Simulation summary

With GGA-PBE, we obtain for PbZnTe2 in R3m (remark: doubtful: it includes the strain energy of another functional's geometry) a formation energy from the elements of -0.29 eV/atom.
Calculations on KCo₂Ga₉ intermetallic in #191 with GGA-PBEsol yield a formation energy from the elements of -0.29 eV/atom.